Compound; Functional; Remark; Result
a-Si₅₇H₄₃ (1.769 g/cm3); r²SCAN+rVV10; a learned potential made the glass; "Young's modulus 46.652 GPa; CN_avg 3.988; mean bond length 2.343 Å; ΔE_f 0.156 eV atom⁻¹; pressure (p) 0.817 GPa"
a-Si₁₂B₆₄C₈H₁₆ (2.343 g/cm3); r²SCAN+rVV10; a learned potential made the glass; "Young's modulus 248.502 GPa; CN_avg 5.363; mean bond length 1.824 Å; ΔE_f 0.217 eV atom⁻¹; pressure (p) 3.702 GPa"
a-Si₄₄C₂₆O₆H₂₄ (2.116 g/cm3); r²SCAN+rVV10; a learned potential made the glass; "Young's modulus 96.816 GPa; mean bond length 1.945 Å; ΔE_f -0.121 eV atom⁻¹; pressure (p) -2.474 GPa"
a-B₆₆C₈N₂₆ (3.087 g/cm3); r²SCAN+rVV10; a learned potential made the glass; "Young's modulus 591.300 GPa; CN_avg 4.617; mean bond length 1.643 Å; ΔE_f -0.271 eV atom⁻¹; pressure (p) 17.858 GPa"
a-Si₄₉C₁₆H₃₅ (2.023 g/cm3); r²SCAN+rVV10; a learned potential made the glass; "Young's modulus 73.706 GPa; CN_avg 3.953; mean bond length 2.212 Å; ΔE_f 0.131 eV atom⁻¹; pressure (p) 2.337 GPa"
a-B₅₅C₂₄N₇H₁₄ (2.151 g/cm3); r²SCAN+rVV10; a learned potential made the glass; "Young's modulus 237.117 GPa; CN_avg 4.395; mean bond length 1.670 Å; ΔE_f 0.092 eV atom⁻¹; pressure (p) -1.082 GPa"
a-Si₄₆N₁₉H₃₅ (1.956 g/cm3); r²SCAN+rVV10; a learned potential made the glass; "Young's modulus 64.729 GPa; mean bond length 2.028 Å; ΔE_f -0.246 eV atom⁻¹; pressure (p) 0.203 GPa"
amorphous Si73C11H11O5 at 2.249 g/cm³; r²SCAN+rVV10; a learned potential made the glass; "Young's modulus 109.084 GPa; mean bond length 2.223 Å; ΔE_f 0.033 eV atom⁻¹; pressure (p) -1.594 GPa"
a-Si₈₅C₁₅ (2.435 g/cm3); r²SCAN+rVV10; a learned potential made the glass; "Young's modulus 136.970 GPa; mean bond length 2.234 Å; ΔE_f 0.247 eV atom⁻¹; pressure (p) -1.462 GPa"
a-C₅₈H₄₂ (2.240 g/cm3); r²SCAN+rVV10; a learned potential made the glass; "Young's modulus 260.607 GPa; CN_avg 3.618; mean bond length 1.492 Å; ΔE_f 0.218 eV atom⁻¹; pressure (p) 20.014 GPa"
a-Si₃₁B₂₆C₂₅H₁₈ (1.835 g/cm3); r²SCAN+rVV10; a learned potential made the glass; "Young's modulus 90.230 GPa; mean bond length 1.916 Å; ΔE_f 0.266 eV atom⁻¹; pressure (p) -2.921 GPa"
a-Si₇₅N₂₅ (2.651 g/cm3); r²SCAN+rVV10; a learned potential made the glass; "Young's modulus 151.936 GPa; CN_avg 3.747; mean bond length 2.107 Å; ΔE_f -0.251 eV atom⁻¹; pressure (p) 2.337 GPa"
a-B₇₀N₃₀ (2.230 g/cm3); r²SCAN+rVV10; a learned potential made the glass; "Young's modulus 234.726 GPa; CN_avg 4.045; mean bond length 1.635 Å; ΔE_f -0.421 eV atom⁻¹; pressure (p) -1.583 GPa"
a-Si₅₈H₄₂ (1.923 g/cm3); r²SCAN+rVV10; a learned potential made the glass; "Young's modulus 59.826 GPa; CN_avg 3.998; mean bond length 2.332 Å; ΔE_f 0.179 eV atom⁻¹; pressure (p) 2.591 GPa"
a-Si₆B₆₀H₃₄ (1.976 g/cm3); r²SCAN+rVV10; a learned potential made the glass; "Young's modulus 168.592 GPa; CN_avg 5.944; mean bond length 1.802 Å; ΔE_f 0.085 eV atom⁻¹; pressure (p) 7.526 GPa"
amorphous C85H15 at 3.318 g/cm³; r²SCAN+rVV10; a learned potential made the glass; "Young's modulus 881.310 GPa; CN_avg 3.898; mean bond length 1.503 Å; ΔE_f 0.560 eV atom⁻¹; pressure (p) 40.965 GPa"
amorphous Si73C27 at 2.223 g/cm³; r²SCAN+rVV10; a learned potential made the glass; "Young's modulus 124.078 GPa; mean bond length 2.153 Å; ΔE_f 0.318 eV atom⁻¹; pressure (p) -6.633 GPa"
a-B₆₅H₃₅ (1.476 g/cm3); r²SCAN+rVV10; a learned potential made the glass; "Young's modulus 83.742 GPa; CN_avg 6.066; mean bond length 1.785 Å; ΔE_f 0.062 eV atom⁻¹; pressure (p) -0.354 GPa"
a-B₃₉N₂₄H₃₇ (2.572 g/cm3); r²SCAN+rVV10; a learned potential made the glass; "Young's modulus 398.674 GPa; CN_avg 4.340; mean bond length 1.595 Å; ΔE_f -0.280 eV atom⁻¹; pressure (p) 30.612 GPa"
a-C₆₃H₃₇ (2.652 g/cm3); r²SCAN+rVV10; a learned potential made the glass; "Young's modulus 484.805 GPa; CN_avg 3.781; mean bond length 1.499 Å; ΔE_f 0.302 eV atom⁻¹; pressure (p) 32.818 GPa"